compound & space group & case & theory & remark & hole effective mass m$_{h}$* harmonically averaged over directions [m₀] \\
\hline
YLa$_{3}$O$_{6}$ & Pm & -1.5% equibiaxial strain in (001), other strain components zero & DFT (r2SCAN) & doubtful & 1.603 \\